Simulation summary

Calculations on S_N at the 180° (10-10) domain wall in wurtzite AlN (zigzag-type IDB*, defect charge state +1, defect coverage of one per 93 Å² of wall) with r²SCAN+rVV10 yield a shortest S bond length at the most stable site at the domain wall of 2.20 Å, a S Bader charge at the energetically favored wall site of -1.74 e, a minimum S bond length in the lower-energy domain of 2.20 Å and a Bader atomic charge of S in the domain where it is most stable of -1.74 e.